Sr₂AuP [R3̄m] by hybrid DFT (HSE06) -> calculated least direct gap 0.98 eV
LiBiSe2 [P3m1] by HSEsol -> calculated least direct gap 1.97 eV, calculated band gap with spin-orbit coupling 1.12 eV, density 6.05 g/cm³, energy above competing phases 19 meV/atom
Cs₂NaInSb₂ [Ibam] by DFT (PBE) -> calculated least direct gap 0.83 eV
CoFeSiO4 [Cmc21] by r²SCAN+U -> calculated least direct gap 1.81 eV
NaAlF4 [Cmcm] by hybrid DFT (HSE06) -> calculated least direct gap 9.19 eV
Li2AuCl3 [P2/c] by r²SCANh -> calculated least direct gap 3.72 eV, calculated band gap with spin-orbit coupling 3.39 eV, density 4.50 g/cm³, energy above competing phases 17 meV/atom
CsAu₂As [I4₁/amd] by hybrid DFT (HSE06) -> calculated least direct gap 1.89 eV
LaLuO₃ (lanthanum lutetium oxide) [C2/m] by hybrid DFT (HSE06) -> calculated least direct gap 5.47 eV, density 8.30 g/cm³; vs lab value: LaLuO3 (perovskite, Pnma): optical gap 5.6 eV